Crystal, Space group, System, Theory, Result
MgNbCu4, "F-43m, No. 216", -, GGA-PBEsol, phonon-limited resistivity at 300 K 44 μΩ cm
Ru3Ni3Ge2Si, "P-62m, No. 189", -, r²SCAN, density of states within about 0.2 eV of the Fermi level 0.880 states/eV per atom
Fr2RbH3, I4/mmm, -2% biaxial strain in the (100) plane, revTPSS, volume 31 Å³ per atom
MnAu5, P-62m, -, r²SCAN, lowest optical phonon at the zone centre (negative if imaginary) 49.79 cm⁻¹